{"formula": "ZrNiAl", "sg": "P63/mmc", "xc": "r2SCAN", "cell parameter a [Å]": 4.460, "c-axis lattice parameter [Å]": 5.490, "ρ [g/cm³]": 6.212, "mean NN distance [Å]": 2.632}
{"formula": "half-Heusler NbRuSb", "xc": "HSE06", "calculated minimum direct band gap [eV]": 2.348}
{"formula": "Hf4SnPbAs6", "sg": "I-42m", "xc": "PET-OMat-S (machine-learned potential)", "volume per atom [Å^3/atom]": 20.8}
{"formula": "Sc2CS", "sg": "R3m", "case": "+2% biaxial strain parallel to (0001)", "xc": "r2SCAN", "volume per atom [Å^3/atom]": 16.0}